Simulation summary

Q: What does r2SCAN give for PdPtS2 (I4122, no. 98)?
A: The shear modulus (Hill average) is 28.32 GPa, the Young's modulus (Hill average) is 79.06 GPa, the energy of mixing from PtS and PdS in the P42/mmc structure is -1.628 meV/atom and the Poisson's ratio (Hill average) is 0.396.

Task: estimate the HSE06@PBE result for a neutral vacancy on the oxygen sublattice (V_{O}) in magnesite (magnesium carbonate) (40-atom host supercell).
Answer: calculated widest gap near the Fermi level 4.988 eV and calculated gap between filled and empty levels 4.988 eV